{"formula": "Fe3RhF12", "sg": "R-3c, No. 167", "xc": "r²SCAN+U", "net moment [μB/atom]": 0.00}
{"formula": "Cr2S3 (chromium(III) sulfide)", "sg": "P6322, No. 182", "xc": "DFT-r2SCAN", "net moment [μB/atom]": 0.00}
{"formula": "AgAsTeO6", "sg": "P312, No. 149", "xc": "DFT-r2SCAN", "net moment [μB/atom]": 0.00}
{"formula": "La2Fe2P2N", "sg": "C2/m, No. 12", "xc": "DFT-r2SCAN", "net moment [μB/atom]": 0.00}
{"formula": "Na3Bi (sodium bismuthide)", "sg": "P63/mmc, No. 194", "xc": "r²SCAN+rVV10", "net moment [μB/atom]": 0.00}
{"formula": "ZrCuAl2", "sg": "Cmcm, No. 63", "xc": "DFT-r2SCAN", "net moment [μB/atom]": 0.00}
{"formula": "SrGdCrO4", "sg": "C2/m, No. 12", "xc": "r²SCAN+U", "net moment [μB/atom]": 1.00}
{"formula": "Pb2Mg5Se7", "sg": "R-3m, No. 166", "xc": "r²SCAN+rVV10", "net moment [μB/atom]": 0.00}
{"formula": "LiMnF3", "sg": "R3, No. 146", "xc": "DFT-r2SCAN", "net moment [μB/atom]": 0.50}
{"formula": "Cs2NaTaTe4", "sg": "I-42m, No. 121", "xc": "r²SCAN+rVV10", "net moment [μB/atom]": 0.00}
{"formula": "AgTiF6", "sg": "I4/mmm", "xc": "DFT-r2SCAN", "net moment [μB/atom]": 0.00}
{"formula": "GaSBr", "sg": "Pca21, No. 29", "xc": "DFT-PBE", "net moment [μB/atom]": 0.00}
{"formula": "LuNi4As2", "sg": "P42/mnm, No. 136", "xc": "DFT-r2SCAN", "net moment [μB/atom]": 0.00}
{"formula": "LiBaMn3N3", "sg": "P4/nmm, No. 129", "xc": "DFT-r2SCAN", "net moment [μB/atom]": 0.00}
{"formula": "Tl2FeCl5", "sg": "P4/mmm, No. 123", "xc": "r²SCAN+U+rVV10", "net moment [μB/atom]": 0.00}
{"formula": "RbGaRh2Se6", "sg": "C2/m, No. 12", "xc": "r²SCAN+rVV10", "net moment [μB/atom]": 0.00}